DFT results

C$_6$H$_4$ClNO$_2$ [P$\bar{1}$, triclinic], under 1.5 GPa pressure / HSE06+D3 / calculated direct gap E$_g$,dir: 4.522 eV
NpP [Pm-3m] / mBEEF / net magnetization: 2.0 Bohr magnetons per atom
ordered Ge$_{0.5}$Sn$_{0.5}$Ta$_2$C$_2$ [I$\bar{4}$, tetragonal] / DFT (LDA) (remark: doubtful: it includes the strain energy of another functional's geometry) / formation energy: 0.5 eV atom⁻¹
TaV$_2$Si$_6$ [C222, orthorhombic], under 5 GPa pressure / SG4 / mean atomic volume: 13 Å3/atom
SrNi2O6 [P-31m], on the lattice of SrPt2O6 / DFT-HSE06 / maximum local spin moment: 0.775 μB
SrZrF$_6$ [Fm$\bar{3}$m, cubic], constrained to the SrTiF$_6$ lattice / DFT-r2SCAN (remark: doubtful) / hole eff. mass (directional harmonic avg.): 5.353 m_0
CuSnF$_6$ [I4/m, tetragonal] / optB88-vdW / calculated energy gap: 0.0 eV
TaRh2Al5 [I4/mmm], at 6 GPa / PET-OMAD-S (machine-learned potential) / elastic stiffness c44: 110.2 GPa / ν$_H$: 0.280 / longitudinal sound velocity v$_l$ (polycrystalline): 6.133 km s⁻¹ / speed of sound (shear waves, polycrystal): 3.389 km s⁻¹ / θ$_D$^el: 466.3 K